Task: estimate the LDA result for Zr<sub>4</sub>C<sub>3</sub>H in R-3m, rhombohedral.
Answer: absorption length at 30.4 nm (TDDFT) 7.9 nm, absorption length at 58.4 nm (TDDFT) 14.6 nm, TD-DFT reflectivity R at λ = 30.4 nm 4.08 % and TD-DFT reflectivity R at λ = 58.4 nm 8.5 %

Q: What does LDA give for NpHS in P-6m2, hexagonal?
A: The absorption length at 30.4 nm (TDDFT) is 18.4 nm, the absorption length at 58.4 nm (TDDFT) is 16.1 nm, the TD-DFT reflectivity R at λ = 30.4 nm is 1.22 %, the TD-DFT reflectivity R at λ = 58.4 nm is 3.8 % and the attenuation length at λ = 30.4 nm normalized to its value at λ = 58.4 nm is 1.1.

Task: estimate the LDA result for LiAlCl4 in Cmcm.
Answer: absorption length at 30.4 nm (TDDFT) 417.6 nm, absorption length at 58.4 nm (TDDFT) 12.1 nm, TD-DFT reflectivity R at λ = 30.4 nm 0.29 %, TD-DFT reflectivity R at λ = 58.4 nm 8.2 % and attenuation length at λ = 30.4 nm normalized to its value at λ = 58.4 nm 34.5

Q: What does LDA give for zinc-blende magnesium sulphide?
A: The absorption length at 30.4 nm (TDDFT) is 515.2 nm, the absorption length at 58.4 nm (TDDFT) is 31.6 nm, the TD-DFT reflectivity R at λ = 30.4 nm is 0.07 %, the TD-DFT reflectivity R at λ = 58.4 nm is 3.1 % and the attenuation length at λ = 30.4 nm normalized to its value at λ = 58.4 nm is 16.3.

Q: What does r2SCAN give for intermetallic Li<sub>2</sub>Mo<sub>3</sub>Ir<sub>15</sub> in Cmmm, orthorhombic?
A: The absorption length at 30.4 nm (TDDFT) is 10.9 nm, the absorption length at 58.4 nm (TDDFT) is 3.9 nm, the TD-DFT reflectivity R at λ = 30.4 nm is 2.25 % and the TD-DFT reflectivity R at λ = 58.4 nm is 31.3 %.

Task: estimate the LDA result for bismuth trichloride (BiCl<sub>3</sub>) in P6<sub>3</sub>/m, hexagonal.
Answer: absorption length at 30.4 nm (TDDFT) 64.1 nm, absorption length at 58.4 nm (TDDFT) 13.7 nm, TD-DFT reflectivity R at λ = 30.4 nm 0.18 %, TD-DFT reflectivity R at λ = 58.4 nm 6.6 % and attenuation length at λ = 30.4 nm normalized to its value at λ = 58.4 nm 4.7

Task: estimate the LDA result for MgOsB<sub>4</sub> (magnesium osmium boride) in Cmmm, orthorhombic.
Answer: absorption length at 30.4 nm (TDDFT) 36.7 nm, absorption length at 58.4 nm (TDDFT) 9.1 nm, TD-DFT reflectivity R at λ = 30.4 nm 0.90 % and TD-DFT reflectivity R at λ = 58.4 nm 27.6 %

Task: estimate the LDA result for Li<sub>3</sub>Se (lithium selenide) in P6<sub>3</sub>/m, hexagonal.
Answer: absorption length at 30.4 nm (TDDFT) 585.8 nm, absorption length at 58.4 nm (TDDFT) 54.7 nm, TD-DFT reflectivity R at λ = 30.4 nm 0.04 %, TD-DFT reflectivity R at λ = 58.4 nm 1.6 % and attenuation length at λ = 30.4 nm normalized to its value at λ = 58.4 nm 10.7

Task: estimate the LDA result for high-temperature LaIr<sub>2</sub>Si<sub>2</sub>.
Answer: absorption length at 30.4 nm (TDDFT) 25.0 nm, absorption length at 58.4 nm (TDDFT) 8.7 nm, TD-DFT reflectivity R at λ = 30.4 nm 1.11 % and TD-DFT reflectivity R at λ = 58.4 nm 10.8 %

Task: estimate the LDA result for lithium aluminum disulfide (LiAlS<sub>2</sub>) in Pmc2<sub>1</sub>, orthorhombic.
Answer: absorption length at 30.4 nm (TDDFT) 435.0 nm, absorption length at 58.4 nm (TDDFT) 27.1 nm, TD-DFT reflectivity R at λ = 30.4 nm 0.15 %, TD-DFT reflectivity R at λ = 58.4 nm 5.7 % and attenuation length at λ = 30.4 nm normalized to its value at λ = 58.4 nm 16.1

Q: What does LDA give for LiBCl<sub>4</sub> in I-4, tetragonal?
A: The absorption length at 30.4 nm (TDDFT) is 293.3 nm, the absorption length at 58.4 nm (TDDFT) is 11.4 nm, the TD-DFT reflectivity R at λ = 30.4 nm is 0.30 %, the TD-DFT reflectivity R at λ = 58.4 nm is 8.6 % and the attenuation length at λ = 30.4 nm normalized to its value at λ = 58.4 nm is 25.6.

Task: estimate the r2SCAN result for Mo<sub>2</sub>Ir<sub>6</sub>B (molybdenum iridium boride) in P-3m1, trigonal.
Answer: absorption length at 30.4 nm (TDDFT) 9.1 nm, absorption length at 58.4 nm (TDDFT) 3.9 nm, TD-DFT reflectivity R at λ = 30.4 nm 2.59 % and TD-DFT reflectivity R at λ = 58.4 nm 36.6 %

Task: estimate the LDA result for V<sub>4</sub>C<sub>3</sub>H in R-3m, rhombohedral.
Answer: absorption length at 30.4 nm (TDDFT) 14.7 nm, absorption length at 58.4 nm (TDDFT) 6.1 nm, TD-DFT reflectivity R at λ = 30.4 nm 0.68 % and TD-DFT reflectivity R at λ = 58.4 nm 24.9 %

Task: estimate the LDA result for Zr3Re4Os5 in P3m1.
Answer: absorption length at 30.4 nm (TDDFT) 15.6 nm, absorption length at 58.4 nm (TDDFT) 5.7 nm, TD-DFT reflectivity R at λ = 30.4 nm 1.3 % and TD-DFT reflectivity R at λ = 58.4 nm 29.6 %

Task: estimate the LDA result for MgCl2 in P-31m.
Answer: absorption length at 30.4 nm (TDDFT) 347.2 nm, absorption length at 58.4 nm (TDDFT) 12.0 nm, TD-DFT reflectivity R at λ = 30.4 nm 0.27 %, TD-DFT reflectivity R at λ = 58.4 nm 9.8 % and attenuation length at λ = 30.4 nm normalized to its value at λ = 58.4 nm 28.8

Q: What does LDA give for ScB2C in R-3m?
A: The absorption length at 30.4 nm (TDDFT) is 8.2 nm, the absorption length at 58.4 nm (TDDFT) is 9.8 nm, the TD-DFT reflectivity R at λ = 30.4 nm is 4.04 % and the TD-DFT reflectivity R at λ = 58.4 nm is 15.5 %.

Q: What does LDA give for hexagonal europium trichloride?
A: The absorption length at 30.4 nm (TDDFT) is 48.4 nm, the absorption length at 58.4 nm (TDDFT) is 9.7 nm, the TD-DFT reflectivity R at λ = 30.4 nm is 0.64 %, the TD-DFT reflectivity R at λ = 58.4 nm is 8.6 % and the attenuation length at λ = 30.4 nm normalized to its value at λ = 58.4 nm is 5.0.

Q: What does LDA give for Li2ThI6 in P-31m?
A: The absorption length at 30.4 nm (TDDFT) is 175.6 nm, the absorption length at 58.4 nm (TDDFT) is 22.1 nm, the TD-DFT reflectivity R at λ = 30.4 nm is 0.08 %, the TD-DFT reflectivity R at λ = 58.4 nm is 2.6 % and the attenuation length at λ = 30.4 nm normalized to its value at λ = 58.4 nm is 7.9.

Q: What does r2SCAN give for Ba2AlNbO6 in Fm-3m?
A: The absorption length at 30.4 nm (TDDFT) is 16.7 nm, the absorption length at 58.4 nm (TDDFT) is 4.4 nm, the TD-DFT reflectivity R at λ = 30.4 nm is 1.46 % and the TD-DFT reflectivity R at λ = 58.4 nm is 18.6 %.

Task: estimate the LDA result for CeP<sub>5</sub> (cerium phosphide) in P2<sub>1</sub>/m, monoclinic.
Answer: absorption length at 30.4 nm (TDDFT) 76.4 nm, absorption length at 58.4 nm (TDDFT) 18.0 nm, TD-DFT reflectivity R at λ = 30.4 nm 0.48 %, TD-DFT reflectivity R at λ = 58.4 nm 7.4 % and attenuation length at λ = 30.4 nm normalized to its value at λ = 58.4 nm 4.2

Task: estimate the r2SCAN result for A15 Mo3Pt in Pm-3n.
Answer: absorption length at 30.4 nm (TDDFT) 5.9 nm, absorption length at 58.4 nm (TDDFT) 4.8 nm, TD-DFT reflectivity R at λ = 30.4 nm 3.93 % and TD-DFT reflectivity R at λ = 58.4 nm 32.4 %

Q: What does r2SCAN give for ThUC<sub>2</sub> (thorium uranium carbide) in R-3m, rhombohedral?
A: The absorption length at 30.4 nm (TDDFT) is 20.2 nm, the absorption length at 58.4 nm (TDDFT) is 8.0 nm, the TD-DFT reflectivity R at λ = 30.4 nm is 2.08 % and the TD-DFT reflectivity R at λ = 58.4 nm is 10.0 %.

Q: What does LDA give for TlNp<sub>2</sub>S<sub>6</sub> (thallium neptunium sulfide) in Immm, orthorhombic?
A: The absorption length at 30.4 nm (TDDFT) is 28.2 nm, the absorption length at 58.4 nm (TDDFT) is 15.9 nm, the TD-DFT reflectivity R at λ = 30.4 nm is 0.57 %, the TD-DFT reflectivity R at λ = 58.4 nm is 5.6 % and the attenuation length at λ = 30.4 nm normalized to its value at λ = 58.4 nm is 1.8.

Q: What does r2SCAN give for Os<sub>2</sub>AlSi (osmium aluminum silicide) in P4/mmm, tetragonal?
A: The absorption length at 30.4 nm (TDDFT) is 27.7 nm, the absorption length at 58.4 nm (TDDFT) is 6.6 nm, the TD-DFT reflectivity R at λ = 30.4 nm is 1.12 % and the TD-DFT reflectivity R at λ = 58.4 nm is 37.6 %.

Q: What does LDA give for zinc-blende AlAs in F-43m?
A: The absorption length at 30.4 nm (TDDFT) is 167.5 nm, the absorption length at 58.4 nm (TDDFT) is 68.2 nm, the TD-DFT reflectivity R at λ = 30.4 nm is 0.09 %, the TD-DFT reflectivity R at λ = 58.4 nm is 3.2 % and the attenuation length at λ = 30.4 nm normalized to its value at λ = 58.4 nm is 2.5.

Task: estimate the LDA result for W<sub>2</sub>TcAlSi<sub>5</sub> (tungsten technetium aluminum silicide) in I4mm, tetragonal.
Answer: absorption length at 30.4 nm (TDDFT) 29.6 nm, absorption length at 58.4 nm (TDDFT) 14.7 nm, TD-DFT reflectivity R at λ = 30.4 nm 0.19 % and TD-DFT reflectivity R at λ = 58.4 nm 39.6 %

Q: What does LDA give for chromous chloride (CrCl<sub>2</sub>) in P4<sub>2</sub>/mnm, tetragonal?
A: The absorption length at 30.4 nm (TDDFT) is 157.2 nm, the absorption length at 58.4 nm (TDDFT) is 10.9 nm, the TD-DFT reflectivity R at λ = 30.4 nm is 0.21 %, the TD-DFT reflectivity R at λ = 58.4 nm is 9.2 % and the attenuation length at λ = 30.4 nm normalized to its value at λ = 58.4 nm is 14.4.

Q: What does LDA give for Li<sub>2</sub>CrCl<sub>6</sub> (lithium chromium chloride) in P-31m, trigonal?
A: The absorption length at 30.4 nm (TDDFT) is 201.6 nm, the absorption length at 58.4 nm (TDDFT) is 9.0 nm, the TD-DFT reflectivity R at λ = 30.4 nm is 0.33 %, the TD-DFT reflectivity R at λ = 58.4 nm is 12.2 % and the attenuation length at λ = 30.4 nm normalized to its value at λ = 58.4 nm is 22.5.

Task: estimate the LDA result for LiMg<sub>3</sub>S<sub>3</sub>Cl in P4/mmm, tetragonal.
Answer: absorption length at 30.4 nm (TDDFT) 600.7 nm, absorption length at 58.4 nm (TDDFT) 21.0 nm, TD-DFT reflectivity R at λ = 30.4 nm 0.15 %, TD-DFT reflectivity R at λ = 58.4 nm 6.9 % and attenuation length at λ = 30.4 nm normalized to its value at λ = 58.4 nm 28.5

Q: What does LDA give for AlHS<sub>2</sub> in Pna2<sub>1</sub>, orthorhombic?
A: The absorption length at 30.4 nm (TDDFT) is 385.2 nm, the absorption length at 58.4 nm (TDDFT) is 23.9 nm, the TD-DFT reflectivity R at λ = 30.4 nm is 0.18 %, the TD-DFT reflectivity R at λ = 58.4 nm is 6.6 % and the attenuation length at λ = 30.4 nm normalized to its value at λ = 58.4 nm is 16.1.

Task: estimate the LDA result for LiPt2 in Fd-3m.
Answer: absorption length at 30.4 nm (TDDFT) 12.2 nm, absorption length at 58.4 nm (TDDFT) 8.1 nm, TD-DFT reflectivity R at λ = 30.4 nm 1.72 % and TD-DFT reflectivity R at λ = 58.4 nm 9.0 %

Q: What does LDA give for MgHCl in P4/nmm?
A: The absorption length at 30.4 nm (TDDFT) is 317.3 nm, the absorption length at 58.4 nm (TDDFT) is 19.9 nm, the TD-DFT reflectivity R at λ = 30.4 nm is 0.18 %, the TD-DFT reflectivity R at λ = 58.4 nm is 5.6 % and the attenuation length at λ = 30.4 nm normalized to its value at λ = 58.4 nm is 16.0.